Calculated properties

## Si at the Σ3(112)[1-10] symmetric tilt GB in fcc Cu, substitutional at Cu site, 6.39 solute atoms/nm²
r²SCAN results
shortest silicon-copper distance: 2.38 angstrom
smallest distance between two Si atoms: 2.53 angstrom
q_Bader(Si solute): 0.13 e
expansion normal to the boundary relative to the clean boundary: 0.10 angstrom